Computed values

Si–N bond scission by aqueous HF/HCl in the SiN_x model cluster Si(NHSiH3)F2-NHSiH3, reactants plus 3 explicit H2O, preformed etchant complex conc. 1 M, associative mechanism / ωB97M-V/SMD//B3LYP-D4 (remark: this method missed its lab check; ωB97M-V's Si-N barriers are far below those from measured etch rates) / gas-phase electronic component of the free-energy barrier at 25 °C 105.5 kJ/mol / continuum solvation contribution to the Gibbs energy of activation at 25 °C -29.8 kJ/mol / vibrational zero-point term in the activation Gibbs energy at T = 25 °C -12.1 kJ/mol / thermal enthalpy correction to ΔG‡ (excluding ZPE) at 25 °C 3.5 kJ/mol / −TΔS contribution to ΔG‡ at 25 °C -10.1 kJ/mol
the aqueous cleavage of the Si-O bond of Si(OH)F2-OSi(OH)3 (a cluster model of SiO2) by H2F3⁻, 3 further explicit waters, etchant at 1 mol/L, associative path / ωB97M-V/SMD//B3LYP-D4 (remark: this method missed its lab check) / gas-phase electronic component of the free-energy barrier at 25 °C 40.8 kJ/mol / continuum solvation contribution to the Gibbs energy of activation at 25 °C -22.3 kJ/mol / vibrational zero-point term in the activation Gibbs energy at T = 25 °C 1.4 kJ/mol / thermal enthalpy correction to ΔG‡ (excluding ZPE) at 25 °C -5.3 kJ/mol / −TΔS contribution to ΔG‡ at 25 °C 13.2 kJ/mol
the aqueous cleavage of the Hf-N bond of HfF3-NH2 (a cluster model of the oxidised surface of a nitride of Hf) by water, 3 further explicit waters, in pure water, hydrolysis / ωB97M-V/SMD//B3LYP-D4 (remark: this method missed its lab check; the metal has fewer neighbors than in many solids, so may react far more easily than its film; the metal may hold too few waters; ωB97M-V's barriers on metals are below measured ones) / gas-phase electronic component of the free-energy barrier at 25 °C 65.1 kJ/mol / continuum solvation contribution to the Gibbs energy of activation at 25 °C -26.5 kJ/mol / vibrational zero-point term in the activation Gibbs energy at T = 25 °C 0.4 kJ/mol / thermal enthalpy correction to ΔG‡ (excluding ZPE) at 25 °C -2.0 kJ/mol / −TΔS contribution to ΔG‡ at 25 °C 5.2 kJ/mol
aqueous-phase oxidation of SiH2(GeH3)-GeH3 (a cluster representing SiGe) at the Si-Ge bond by the HO2⁻ ion, 4 more waters included explicitly, 1 mol dm⁻³ etchant, oxidation proceeds stepwise / ωB97M-V/SMD//B3LYP-D4 (remark: this method missed its lab check; ωB97M-V's barriers for Ge and SiGe are far above those from measured etch rates) / gas-phase electronic component of the free-energy barrier at 25 °C -73.1 kJ/mol / continuum solvation contribution to the Gibbs energy of activation at 25 °C 74.3 kJ/mol / vibrational zero-point term in the activation Gibbs energy at T = 25 °C -0.2 kJ/mol / thermal enthalpy correction to ΔG‡ (excluding ZPE) at 25 °C 3.7 kJ/mol / −TΔS contribution to ΔG‡ at 25 °C 45.4 kJ/mol
aqueous F⁻ etching of the Si-N bond in the SiF2-NH segment of the cyclic silicon nitride model cluster SiF2NH(SiH2NH)3, with 3 extra explicit water molecules and 1 M etchant, via an associative route / ωB97M-V/SMD//B3LYP-D4 (remark: this method missed its lab check; ωB97M-V's Si-N barriers are far below those from measured etch rates) / gas-phase electronic component of the free-energy barrier at 25 °C 96.8 kJ/mol / continuum solvation contribution to the Gibbs energy of activation at 25 °C -32.2 kJ/mol / vibrational zero-point term in the activation Gibbs energy at T = 25 °C -0.7 kJ/mol / thermal enthalpy correction to ΔG‡ (excluding ZPE) at 25 °C -1.3 kJ/mol / −TΔS contribution to ΔG‡ at 25 °C 1.7 kJ/mol
the aqueous cleavage of the Si-N bond of Si(NH2)(OH)2-N(SiH3)2 (a cluster model of silicon nitride) by H2F3⁻, 3 further explicit waters, etchant at 1 mol/L, associative path / ωB97M-V/SMD//B3LYP-D4 (remark: this method missed its lab check; probably overstates the barrier, as another protonated group would leave first; ωB97M-V's Si-N barriers are far below those from measured etch rates) / gas-phase electronic component of the free-energy barrier at 25 °C 39.2 kJ/mol / continuum solvation contribution to the Gibbs energy of activation at 25 °C -2.4 kJ/mol / vibrational zero-point term in the activation Gibbs energy at T = 25 °C -10.0 kJ/mol / thermal enthalpy correction to ΔG‡ (excluding ZPE) at 25 °C -4.5 kJ/mol / −TΔS contribution to ΔG‡ at 25 °C 10.1 kJ/mol
ScCl2(H2O)–NHSc(OH)2(H2O) + H2O (aqueous Sc–N cleavage, ScN cluster model), hydrolysis pathway, in pure water, 3 extra water molecules treated explicitly / ωB97M-V/SMD//B3LYP-D4 (remark: this method missed its lab check; the metal has fewer neighbors than in many solids, so may react far more easily than its film; the metal may hold too few waters; ωB97M-V's barriers on metals are below measured ones; forms with a further bridge, which can be much lower, were left out) / gas-phase electronic component of the free-energy barrier at 25 °C 111.1 kJ/mol / continuum solvation contribution to the Gibbs energy of activation at 25 °C -39.8 kJ/mol / vibrational zero-point term in the activation Gibbs energy at T = 25 °C -7.8 kJ/mol / thermal enthalpy correction to ΔG‡ (excluding ZPE) at 25 °C -4.2 kJ/mol / −TΔS contribution to ΔG‡ at 25 °C 9.3 kJ/mol
hydrolysis by water of the Si-Si bond of SiH3-SiH3 in aqueous solution (cluster model of silicon), direct path (no adduct), 1 extra explicit water, pure water / ωB97M-V/SMD//B3LYP-D4 (remark: this method missed its lab check) / gas-phase electronic component of the free-energy barrier at 25 °C 170.1 kJ/mol / continuum solvation contribution to the Gibbs energy of activation at 25 °C -47.2 kJ/mol / vibrational zero-point term in the activation Gibbs energy at T = 25 °C 0.0 kJ/mol / thermal enthalpy correction to ΔG‡ (excluding ZPE) at 25 °C -1.9 kJ/mol / −TΔS contribution to ΔG‡ at 25 °C 33.2 kJ/mol
H2PO4⁻ pathway for Si–N cleavage of the SiO_xN_y model cluster Si(OSiH3)3-NHSiH3 in water, with 3 extra explicit water molecules and 1 M etchant, via an associative route / ωB97M-V/SMD//B3LYP-D4 (remark: this method missed its lab check; ωB97M-V's Si-N barriers are far below those from measured etch rates) / gas-phase electronic component of the free-energy barrier at 25 °C -84.7 kJ/mol / continuum solvation contribution to the Gibbs energy of activation at 25 °C 75.5 kJ/mol / vibrational zero-point term in the activation Gibbs energy at T = 25 °C 6.1 kJ/mol / thermal enthalpy correction to ΔG‡ (excluding ZPE) at 25 °C -6.4 kJ/mol / −TΔS contribution to ΔG‡ at 25 °C 74.7 kJ/mol
Ge-H bond oxidation by H2O2 with HCl in aqueous solution, Ge(SiH3)3-H cluster model of SiGe, 3 more explicit waters, c(etchant) = 1 mol/L, etchant preassembled, oxidation in one step / ωB97M-V/SMD//B3LYP-D4 (remark: this method missed its lab check; ωB97M-V's barriers for Ge and SiGe are far above those from measured etch rates) / gas-phase electronic component of the free-energy barrier at 25 °C 53.0 kJ/mol / continuum solvation contribution to the Gibbs energy of activation at 25 °C 28.9 kJ/mol / vibrational zero-point term in the activation Gibbs energy at T = 25 °C -6.9 kJ/mol / thermal enthalpy correction to ΔG‡ (excluding ZPE) at 25 °C 3.1 kJ/mol / −TΔS contribution to ΔG‡ at 25 °C 47.1 kJ/mol
GeH(GeH3)(OH)-GeH3 as a germanium cluster model, Ge-Ge bond oxidized by H2O2(aq) with HF(aq), 3 additional explicit water molecules, 1 M preassociated etchant, stepwise oxidation / ωB97M-V/SMD//B3LYP-D4 (remark: this method missed its lab check; ωB97M-V's barriers for Ge and SiGe are far above those from measured etch rates) / gas-phase electronic component of the free-energy barrier at 25 °C 116.9 kJ/mol / continuum solvation contribution to the Gibbs energy of activation at 25 °C -26.4 kJ/mol / vibrational zero-point term in the activation Gibbs energy at T = 25 °C -4.9 kJ/mol / thermal enthalpy correction to ΔG‡ (excluding ZPE) at 25 °C 3.6 kJ/mol / −TΔS contribution to ΔG‡ at 25 °C 45.5 kJ/mol
wet-etch step in which aqueous F⁻ together with NH4⁺ breaks the Si-N bond of Si(CH3)(NH2)2-NHSiH3 (cluster model for SiCN), reactants plus 3 explicit H2O, preformed etchant complex conc. 1 M, associative mechanism / ωB97M-V/SMD//B3LYP-D4 (remark: this method missed its lab check; probably overstates the barrier, as another protonated group would leave first; ωB97M-V's Si-N barriers are far below those from measured etch rates) / gas-phase electronic component of the free-energy barrier at 25 °C 81.2 kJ/mol / continuum solvation contribution to the Gibbs energy of activation at 25 °C -14.7 kJ/mol / vibrational zero-point term in the activation Gibbs energy at T = 25 °C -8.2 kJ/mol / thermal enthalpy correction to ΔG‡ (excluding ZPE) at 25 °C -4.7 kJ/mol / −TΔS contribution to ΔG‡ at 25 °C 11.4 kJ/mol
aqueous oxidation of the Si-Ge bond of Si(OH)2-Ge on an edge of a ten-atom cage cut from silicon and capped with H, as on a (100) face, with Si elsewhere (a cluster model of SiGe) by H2O2, 3 more waters included explicitly, 1 mol dm⁻³ etchant, oxidation proceeds stepwise / ωB97M-V/SMD//B3LYP-D4 (remark: this method missed its lab check; ωB97M-V's barriers for Ge and SiGe are far above those from measured etch rates) / gas-phase electronic component of the free-energy barrier at 25 °C -27.4 kJ/mol / continuum solvation contribution to the Gibbs energy of activation at 25 °C 53.1 kJ/mol / vibrational zero-point term in the activation Gibbs energy at T = 25 °C 1.0 kJ/mol / thermal enthalpy correction to ΔG‡ (excluding ZPE) at 25 °C 0.3 kJ/mol / −TΔS contribution to ΔG‡ at 25 °C 53.7 kJ/mol
breaking of the Si-H bond of SiF3-H by OH⁻ ions accompanied by N(CH3)4⁺ in aqueous solution, reactants plus 3 explicit H2O, preformed etchant complex conc. 1 M, associative mechanism / ωB97M-V/SMD//B3LYP-D4 (remark: this method missed its lab check; another path, with a much lower barrier, may be taken instead) / gas-phase electronic component of the free-energy barrier at 25 °C 162.6 kJ/mol / continuum solvation contribution to the Gibbs energy of activation at 25 °C -60.8 kJ/mol / vibrational zero-point term in the activation Gibbs energy at T = 25 °C -8.7 kJ/mol / thermal enthalpy correction to ΔG‡ (excluding ZPE) at 25 °C -6.9 kJ/mol / −TΔS contribution to ΔG‡ at 25 °C 14.7 kJ/mol
the aqueous oxidation of the Si-C bond of Si(OSiH3)(OH)2-CH3 (a cluster model of a low-k organosilicate) by H2O2, 3 further explicit waters, etchant at 1 mol/L, multistep oxidation / ωB97M-V/SMD//B3LYP-D4 (remark: this method missed its lab check; probably too high, as this functional overestimates saddles with a long O-O bond) / gas-phase electronic component of the free-energy barrier at 25 °C 55.8 kJ/mol / continuum solvation contribution to the Gibbs energy of activation at 25 °C 51.4 kJ/mol / vibrational zero-point term in the activation Gibbs energy at T = 25 °C 6.6 kJ/mol / thermal enthalpy correction to ΔG‡ (excluding ZPE) at 25 °C -3.5 kJ/mol / −TΔS contribution to ΔG‡ at 25 °C 60.1 kJ/mol
aqueous oxidation of the Si-H bond of Si(SiH3)F2-H (a cluster model of silicon) by H2O2 with NH3, 3 additional explicit water molecules, 1 M preassociated etchant, stepwise oxidation / ωB97M-V/SMD//B3LYP-D4 (remark: this method missed its lab check; probably too high, as this functional overestimates saddles with a long O-O bond) / gas-phase electronic component of the free-energy barrier at 25 °C 53.2 kJ/mol / continuum solvation contribution to the Gibbs energy of activation at 25 °C 41.2 kJ/mol / vibrational zero-point term in the activation Gibbs energy at T = 25 °C -14.4 kJ/mol / thermal enthalpy correction to ΔG‡ (excluding ZPE) at 25 °C 2.2 kJ/mol / −TΔS contribution to ΔG‡ at 25 °C -4.6 kJ/mol
aqueous-phase oxidation of Cd(OH)(H2O)2-SH (a model cluster for CdS) with Br2 at the Cd-S bond, 3 more waters included explicitly, 1 mol dm⁻³ etchant, oxidation proceeds stepwise / ωB97M-V/SMD//B3LYP-D4 (remark: this method missed its lab check; the metal has fewer neighbors than in many solids, so may react far more easily than its film; the metal may hold too few waters; ωB97M-V's barriers on metals are below measured ones) / gas-phase electronic component of the free-energy barrier at 25 °C 76.2 kJ/mol / continuum solvation contribution to the Gibbs energy of activation at 25 °C -26.9 kJ/mol / vibrational zero-point term in the activation Gibbs energy at T = 25 °C -8.2 kJ/mol / thermal enthalpy correction to ΔG‡ (excluding ZPE) at 25 °C 2.6 kJ/mol / −TΔS contribution to ΔG‡ at 25 °C -6.5 kJ/mol
aqueous-phase reaction of NH2O⁻ with the hydrogen-terminated Si10 cage that cleaves the Si(OH)-Si bond at a corner representing the (111) surface, with 3 extra explicit water molecules and 1 M etchant, via an associative route / ωB97M-V/SMD//B3LYP-D4 (remark: this method missed its lab check) / gas-phase electronic component of the free-energy barrier at 25 °C 45.7 kJ/mol / continuum solvation contribution to the Gibbs energy of activation at 25 °C 3.7 kJ/mol / vibrational zero-point term in the activation Gibbs energy at T = 25 °C -12.4 kJ/mol / thermal enthalpy correction to ΔG‡ (excluding ZPE) at 25 °C -0.4 kJ/mol / −TΔS contribution to ΔG‡ at 25 °C 2.1 kJ/mol
Si–Si bond rupture on H₂O attack in aqueous medium (silicon represented by the cluster SiF3–Si(OH)3), in neat water with 3 additional explicit waters, associative route / ωB97M-V/SMD//B3LYP-D4 (remark: this method missed its lab check) / gas-phase electronic component of the free-energy barrier at 25 °C 20.7 kJ/mol / continuum solvation contribution to the Gibbs energy of activation at 25 °C 12.7 kJ/mol / vibrational zero-point term in the activation Gibbs energy at T = 25 °C 7.5 kJ/mol / thermal enthalpy correction to ΔG‡ (excluding ZPE) at 25 °C -3.8 kJ/mol / −TΔS contribution to ΔG‡ at 25 °C 50.9 kJ/mol
aqueous cleavage of the Si-B bond of SiF3-BH3⁻ (a cluster model of boron-doped silicon) by F⁻, with 3 extra explicit water molecules and 1 M etchant, via an associative route / ωB97M-V/SMD//B3LYP-D4 (remark: this method missed its lab check; continuum solvation is poor at so high a charge) / gas-phase electronic component of the free-energy barrier at 25 °C 361.2 kJ/mol / continuum solvation contribution to the Gibbs energy of activation at 25 °C -288.3 kJ/mol / vibrational zero-point term in the activation Gibbs energy at T = 25 °C 3.9 kJ/mol / thermal enthalpy correction to ΔG‡ (excluding ZPE) at 25 °C -6.1 kJ/mol / −TΔS contribution to ΔG‡ at 25 °C 68.2 kJ/mol
Si-N bond-breaking reaction in wet etching of silicon nitride by aqueous F⁻ (cluster model SiF3-NHSiH3), with 2 extra explicit water molecules and 1 M etchant, via an associative route / ωB97M-V/SMD//B3LYP-D4 (remark: this method missed its lab check; ωB97M-V's Si-N barriers are far below those from measured etch rates) / gas-phase electronic component of the free-energy barrier at 25 °C 79.2 kJ/mol / continuum solvation contribution to the Gibbs energy of activation at 25 °C -31.8 kJ/mol / vibrational zero-point term in the activation Gibbs energy at T = 25 °C -7.0 kJ/mol / thermal enthalpy correction to ΔG‡ (excluding ZPE) at 25 °C -8.2 kJ/mol / −TΔS contribution to ΔG‡ at 25 °C 19.7 kJ/mol
Ge–Si bond cleavage in Ge(SiH3)(OH)F-SiH3 (a cluster model of SiGe) by F⁻ in aqueous solution, with 3 extra explicit water molecules and 1 M etchant, via an associative route / ωB97M-V/SMD//B3LYP-D4 (remark: this method missed its lab check; B3LYP-D4 and ωB97M-V disagree, so the saddle may be misplaced; ωB97M-V's barriers for Ge and SiGe are far above those from measured etch rates) / gas-phase electronic component of the free-energy barrier at 25 °C -21.4 kJ/mol / continuum solvation contribution to the Gibbs energy of activation at 25 °C 85.4 kJ/mol / vibrational zero-point term in the activation Gibbs energy at T = 25 °C 5.3 kJ/mol / thermal enthalpy correction to ΔG‡ (excluding ZPE) at 25 °C -0.8 kJ/mol / −TΔS contribution to ΔG‡ at 25 °C 58.2 kJ/mol
HF attack on a Sc(OH)2(H2O)-OSc(OH)2(H2O) cluster representing Sc2O3 with Sc–O bond rupture in aqueous medium, 3 additional explicit H₂O, etchant at 1 mol L⁻¹, path starting with binding of the new group at the metal center / ωB97M-V/SMD//B3LYP-D4 (remark: this method missed its lab check; the metal has fewer neighbors than in many solids, so may react far more easily than its film; the metal may hold too few waters; ωB97M-V's barriers on metals are below measured ones; forms with a further bridge, which can be much lower, were left out) / gas-phase electronic component of the free-energy barrier at 25 °C 36.5 kJ/mol / continuum solvation contribution to the Gibbs energy of activation at 25 °C 3.5 kJ/mol / vibrational zero-point term in the activation Gibbs energy at T = 25 °C -0.7 kJ/mol / thermal enthalpy correction to ΔG‡ (excluding ZPE) at 25 °C -4.0 kJ/mol / −TΔS contribution to ΔG‡ at 25 °C 7.6 kJ/mol
Si(OSiH3)F2–OSiH3 + H2O (aqueous Si–O cleavage, SiO2 cluster model), in neat water with 2 additional explicit waters, associative route / ωB97M-V/SMD//B3LYP-D4 (remark: this method missed its lab check) / gas-phase electronic component of the free-energy barrier at 25 °C -11.5 kJ/mol / continuum solvation contribution to the Gibbs energy of activation at 25 °C 1.0 kJ/mol / vibrational zero-point term in the activation Gibbs energy at T = 25 °C 12.8 kJ/mol / thermal enthalpy correction to ΔG‡ (excluding ZPE) at 25 °C -8.8 kJ/mol / −TΔS contribution to ΔG‡ at 25 °C 65.5 kJ/mol